| Formula | Space group | System | Functional | Remark | Isotropic part of the ²⁹Si hyperfine tensor [MHz] | Anisotropic part b of the silicon-29 hyperfine interaction (where A∥ = a + 2b) [MHz] |
|---|---|---|---|---|---|---|
| Si (silicon) | - | Pt_Si-Te_Si pair, charge +1, spin 1/2, about Cs symmetry, nucleus: Si with 4 Si at 2.35 to 2.36 Å, 5.88 Å from the atom with the most spin, mean of 2 alike | r²SCAN on HSE06 geometries | the isotropic part lacks core polarization | -27.1 | -4.20 |
| 3C-SiC | F-43m | Mo on Si's site, 3C polytype, charge 0, spin 1, about Td symmetry, nucleus: Si with 4 C at 1.87 to 1.89 Å, 3.12 Å from the atom with the most spin, mean of 12 alike | HSE | the isotropic part lacks core polarization | -24.1 | -1.45 |